Simulation summary

formula; space group; system; functional; calculated direct band gap [eV]
ordered Mg0.25Cd0.25Zn0.5Se; Cm; (010) facet, 6.2 Å film; HSE06; 2.881
Sn2GeSe3; P3m1; (11-20) surface, 8.2 Å film; HISS; 1.609